- Ag₂Zn₅ [No. 12]: DFT-r2SCAN plasma frequency 8.12 eV, rms Fermi velocity 13.9 ×10⁵ m/s, resistivity times mean free path 10.8 ×10⁻¹⁶ Ω m², lowest plasma frequency 6.99 eV, highest plasma frequency 8.69 eV, resistivity times mean free path along best axis 9.55 ×10⁻¹⁶ Ω m²
- Sr3Zn8Ga3 [C2/m]: DFT-r2SCAN plasma frequency 3.93 eV, rms Fermi velocity 5.74 ×10⁵ m/s, resistivity times mean free path 20.1 ×10⁻¹⁶ Ω m², lowest plasma frequency 3.36 eV, highest plasma frequency 4.38 eV, resistivity times mean free path along best axis 16.5 ×10⁻¹⁶ Ω m²
- MgIrPtZn [No. 216]: DFT-r2SCAN plasma frequency 6.73 eV, rms Fermi velocity 9.54 ×10⁵ m/s, resistivity times mean free path 10.6 ×10⁻¹⁶ Ω m²
- Ba4IrAg3 [Pm]: DFT-r2SCAN plasma frequency 2.59 eV, rms Fermi velocity 3.71 ×10⁵ m/s, resistivity times mean free path 28.8 ×10⁻¹⁶ Ω m², lowest plasma frequency 2.46 eV, highest plasma frequency 2.69 eV, resistivity times mean free path along best axis 27.0 ×10⁻¹⁶ Ω m²
- Pd₆AuGe [No. 123]: DFT-r2SCAN plasma frequency 4.54 eV, rms Fermi velocity 4.08 ×10⁵ m/s, resistivity times mean free path 10.9 ×10⁻¹⁶ Ω m², lowest plasma frequency 4.45 eV, highest plasma frequency 4.72 eV, resistivity times mean free path along best axis 9.90 ×10⁻¹⁶ Ω m²
- TaCu2Zn3 [P4/mmm]: DFT-r2SCAN plasma frequency 6.04 eV, rms Fermi velocity 7.52 ×10⁵ m/s, resistivity times mean free path 10.7 ×10⁻¹⁶ Ω m², lowest plasma frequency 4.91 eV, highest plasma frequency 6.54 eV, resistivity times mean free path along best axis 9.39 ×10⁻¹⁶ Ω m²
- Sc₃P₂Te [No. 164]: DFT-r2SCAN plasma frequency 3.31 eV, rms Fermi velocity 5.92 ×10⁵ m/s, resistivity times mean free path 26.9 ×10⁻¹⁶ Ω m², lowest plasma frequency 1.46 eV, highest plasma frequency 3.92 eV, resistivity times mean free path along best axis 19.3 ×10⁻¹⁶ Ω m²
- RaTeSe₂ [No. 6]: r2SCAN+rVV10 plasma frequency 1.65 eV, rms Fermi velocity 7.90 ×10⁵ m/s, resistivity times mean free path 158 ×10⁻¹⁶ Ω m², lowest plasma frequency 0.30 eV, highest plasma frequency 2.77 eV, resistivity times mean free path along best axis 57.9 ×10⁻¹⁶ Ω m²
- Sr4Au3Zn [Pmm2]: DFT-r2SCAN plasma frequency 3.70 eV, rms Fermi velocity 5.37 ×10⁵ m/s, resistivity times mean free path 21.1 ×10⁻¹⁶ Ω m², lowest plasma frequency 2.97 eV, highest plasma frequency 4.50 eV, resistivity times mean free path along best axis 15.1 ×10⁻¹⁶ Ω m²
- Ba₂SrMg [No. 99]: DFT-r2SCAN plasma frequency 2.19 eV, rms Fermi velocity 3.27 ×10⁵ m/s, resistivity times mean free path 37.5 ×10⁻¹⁶ Ω m², lowest plasma frequency 1.27 eV, highest plasma frequency 2.52 eV, resistivity times mean free path along best axis 30.2 ×10⁻¹⁶ Ω m²
- La₁₂InGe₅ [No. 71]: DFT-r2SCAN plasma frequency 1.16 eV, rms Fermi velocity 1.34 ×10⁵ m/s, resistivity times mean free path 53.8 ×10⁻¹⁶ Ω m², lowest plasma frequency 1.01 eV, highest plasma frequency 1.39 eV, resistivity times mean free path along best axis 39.4 ×10⁻¹⁶ Ω m²
- Pd₆PtGe₂ [No. 166]: DFT-r2SCAN plasma frequency 3.68 eV, rms Fermi velocity 4.45 ×10⁵ m/s, resistivity times mean free path 17.7 ×10⁻¹⁶ Ω m², lowest plasma frequency 2.76 eV, highest plasma frequency 4.06 eV, resistivity times mean free path along best axis 15.1 ×10⁻¹⁶ Ω m²
- Sr₈Mg₂Ag [No. 12]: DFT-r2SCAN plasma frequency 2.29 eV, rms Fermi velocity 2.81 ×10⁵ m/s, resistivity times mean free path 29.1 ×10⁻¹⁶ Ω m², lowest plasma frequency 2.26 eV, highest plasma frequency 2.32 eV, resistivity times mean free path along best axis 28.0 ×10⁻¹⁶ Ω m²
- ScHfAu₂ [No. 123]: DFT-r2SCAN plasma frequency 5.15 eV, rms Fermi velocity 4.75 ×10⁵ m/s, resistivity times mean free path 9.25 ×10⁻¹⁶ Ω m², lowest plasma frequency 4.91 eV, highest plasma frequency 5.61 eV, resistivity times mean free path along best axis 8.50 ×10⁻¹⁶ Ω m²
- ScRu₃Sn₂ [No. 164]: DFT-r2SCAN plasma frequency 3.23 eV, rms Fermi velocity 4.78 ×10⁵ m/s, resistivity times mean free path 23.3 ×10⁻¹⁶ Ω m², lowest plasma frequency 2.08 eV, highest plasma frequency 3.68 eV, resistivity times mean free path along best axis 18.2 ×10⁻¹⁶ Ω m²
- ScPd₆In₅ [No. 65]: DFT-r2SCAN plasma frequency 5.28 eV, rms Fermi velocity 7.57 ×10⁵ m/s, resistivity times mean free path 13.8 ×10⁻¹⁶ Ω m², lowest plasma frequency 4.83 eV, highest plasma frequency 6.01 eV, resistivity times mean free path along best axis 11.2 ×10⁻¹⁶ Ω m²
- Zn₈Ga [No. 139]: DFT-r2SCAN plasma frequency 10.41 eV, rms Fermi velocity 14.8 ×10⁵ m/s, resistivity times mean free path 7.05 ×10⁻¹⁶ Ω m², lowest plasma frequency 10.32 eV, highest plasma frequency 10.60 eV, resistivity times mean free path along best axis 6.75 ×10⁻¹⁶ Ω m²
- MnPd8Te2 [C2/m]: DFT-r2SCAN plasma frequency 3.22 eV, rms Fermi velocity 4.20 ×10⁵ m/s, resistivity times mean free path 21.9 ×10⁻¹⁶ Ω m², lowest plasma frequency 2.51 eV, highest plasma frequency 3.72 eV, resistivity times mean free path along best axis 17.9 ×10⁻¹⁶ Ω m²
- NiMn2S4 [Fd-3m]: DFT-r2SCAN plasma frequency 2.51 eV, rms Fermi velocity 3.50 ×10⁵ m/s, resistivity times mean free path 30.0 ×10⁻¹⁶ Ω m², spin polarisation of current 100 %
- Ba₂NiPdO₅ [No. 36]: r2SCAN+U plasma frequency 1.38 eV, rms Fermi velocity 2.73 ×10⁵ m/s, resistivity times mean free path 73.0 ×10⁻¹⁶ Ω m², lowest plasma frequency 0.09 eV, highest plasma frequency 2.33 eV, resistivity times mean free path along best axis 26.1 ×10⁻¹⁶ Ω m²
- Y₄SeS₃ [No. 194]: DFT-r2SCAN plasma frequency 3.07 eV, rms Fermi velocity 4.61 ×10⁵ m/s, resistivity times mean free path 27.4 ×10⁻¹⁶ Ω m², lowest plasma frequency 1.79 eV, highest plasma frequency 3.54 eV, resistivity times mean free path along best axis 21.7 ×10⁻¹⁶ Ω m²
- MgWRh₂ [No. 123]: DFT-r2SCAN plasma frequency 6.35 eV, rms Fermi velocity 6.45 ×10⁵ m/s, resistivity times mean free path 8.15 ×10⁻¹⁶ Ω m², lowest plasma frequency 6.22 eV, highest plasma frequency 6.60 eV, resistivity times mean free path along best axis 7.93 ×10⁻¹⁶ Ω m²
- Pd₂NiSi [No. 63]: DFT-r2SCAN plasma frequency 4.87 eV, rms Fermi velocity 5.44 ×10⁵ m/s, resistivity times mean free path 11.9 ×10⁻¹⁶ Ω m², lowest plasma frequency 4.52 eV, highest plasma frequency 5.16 eV, resistivity times mean free path along best axis 10.0 ×10⁻¹⁶ Ω m²
- ZrNi₂Ge₂ [No. 129]: DFT-r2SCAN plasma frequency 3.90 eV, rms Fermi velocity 4.67 ×10⁵ m/s, resistivity times mean free path 16.1 ×10⁻¹⁶ Ω m², lowest plasma frequency 3.64 eV, highest plasma frequency 4.02 eV, resistivity times mean free path along best axis 14.4 ×10⁻¹⁶ Ω m²
- ScPdPtSn [F-43m]: DFT-r2SCAN plasma frequency 5.05 eV, rms Fermi velocity 6.46 ×10⁵ m/s, resistivity times mean free path 12.9 ×10⁻¹⁶ Ω m²
- BaMg₂Ag [No. 63]: DFT-r2SCAN plasma frequency 3.56 eV, rms Fermi velocity 4.85 ×10⁵ m/s, resistivity times mean free path 21.1 ×10⁻¹⁶ Ω m², lowest plasma frequency 2.34 eV, highest plasma frequency 4.26 eV, resistivity times mean free path along best axis 14.7 ×10⁻¹⁶ Ω m²
- Pd₆GaGe [No. 123]: DFT-r2SCAN plasma frequency 3.69 eV, rms Fermi velocity 3.27 ×10⁵ m/s, resistivity times mean free path 13.2 ×10⁻¹⁶ Ω m², lowest plasma frequency 3.58 eV, highest plasma frequency 3.74 eV, resistivity times mean free path along best axis 13.1 ×10⁻¹⁶ Ω m²
- Sc₅Ga₂Bi [No. 140]: DFT-r2SCAN plasma frequency 1.95 eV, rms Fermi velocity 1.94 ×10⁵ m/s, resistivity times mean free path 28.4 ×10⁻¹⁶ Ω m², lowest plasma frequency 1.94 eV, highest plasma frequency 1.97 eV, resistivity times mean free path along best axis 28.3 ×10⁻¹⁶ Ω m²
- YCu₄Ga₈ [No. 139]: DFT-r2SCAN plasma frequency 5.47 eV, rms Fermi velocity 7.92 ×10⁵ m/s, resistivity times mean free path 13.8 ×10⁻¹⁶ Ω m², lowest plasma frequency 5.41 eV, highest plasma frequency 5.59 eV, resistivity times mean free path along best axis 13.1 ×10⁻¹⁶ Ω m²
- ScMg₃ [No. 221]: DFT-r2SCAN plasma frequency 3.61 eV, rms Fermi velocity 3.23 ×10⁵ m/s, resistivity times mean free path 14.5 ×10⁻¹⁶ Ω m²
- SrRh₂ [No. 194]: DFT-r2SCAN plasma frequency 4.01 eV, rms Fermi velocity 4.16 ×10⁵ m/s, resistivity times mean free path 13.7 ×10⁻¹⁶ Ω m², lowest plasma frequency 3.11 eV, highest plasma frequency 4.40 eV, resistivity times mean free path along best axis 12.1 ×10⁻¹⁶ Ω m²
- La3Rh4Ga4 [C2/m]: DFT-r2SCAN plasma frequency 2.92 eV, rms Fermi velocity 3.24 ×10⁵ m/s, resistivity times mean free path 20.7 ×10⁻¹⁶ Ω m², lowest plasma frequency 2.85 eV, highest plasma frequency 2.96 eV, resistivity times mean free path along best axis 17.7 ×10⁻¹⁶ Ω m²